With DFT (r2SCAN), we obtain for BaRh2B2 [I4/mmm, tetragonal] (rich: Ba) a γ_surf for the energetically favoured termination of the easiest face under Ba-richest conditions of 0.39 J m-2 and a work function of the most stable termination of the lowest-energy facet under the most Ba-rich conditions of 2.81 eV.